Simulation summary

Within DFT (PBEsol), Al$_3$InSc$_2$N$_6$ (space group P$\bar{3}$m1) ((0001) in-plane biaxial strain of -0.8%) is found to have a lowest optical-branch frequency at the BZ center (negative for an imaginary mode) of 94.92 1/cm, an orientation-averaged phonon thermal conductivity at 300 K of 15.09 W/m-K, a basal-plane (⊥ c) lattice thermal conductivity at T = 300 K of 16.93 W/m-K, a c-axis lattice thermal conductivity at 300 K of 11.41 W/m-K and a directionally averaged lattice thermal conductivity at 300 K without isotope scattering of 15.10 W/m-K.
Within DFT (PBEsol), CaF2-type NiSi$_2$ is found to have a lowest optical-branch frequency at the BZ center (negative for an imaginary mode) of 309.9 1/cm.
Within rVV10, SO3 (space group P21/c) (+4.5% shear strain between [001] and [010]) is found to have a lowest optical-branch frequency at the BZ center (negative for an imaginary mode) of 44.97 1/cm.
Within GFN1-xTB (tight binding), hexagonal-diamond Ge (space group P63/mmc) is found to have a lowest optical-branch frequency at the BZ center (negative for an imaginary mode) of 48.75 1/cm.
LaCaNaF$_6$ (space group P3) ((0001) in-plane biaxial strain of -1%) was studied in DFT (r2SCAN), where its lowest optical-branch frequency at the BZ center (negative for an imaginary mode) equals 97.52 1/cm, its mean high-frequency relative permittivity equals 2.366, its directionally averaged long-wavelength refractive index equals 1.538 and its linear birefringence (e-ray index minus o-ray index) equals 0.025.
Within DFT (PBEsol), NiPtHf$_2$Ge$_2$ (space group R3m) is found to have a lowest optical-branch frequency at the BZ center (negative for an imaginary mode) of 87.13 1/cm.
Within DFT (PBEsol), AgAu$_3$La$_2$ (space group Pmm2) is found to have a lowest optical-branch frequency at the BZ center (negative for an imaginary mode) of 45.29 1/cm.
CsCl-type AlCo (+3.6% shear deformation between [110] and [001]) was studied in hybrid DFT (HSE06), where its lowest optical-branch frequency at the BZ center (negative for an imaginary mode) equals 315.0 1/cm.